First-principles data

| Crystal | Space group | System | Method | Magnetic moment [μB per atom] |
|---|---|---|---|---|
| TiVO4 | Cmmm | -2.4% biaxial strain in the (100) plane, other dimensions held | PBEsol | 0.17 |
| Ba2FeNbO6 | P4/mmm, no. 123 | at p = 7.5 GPa | PBEsol+U | 0.50 |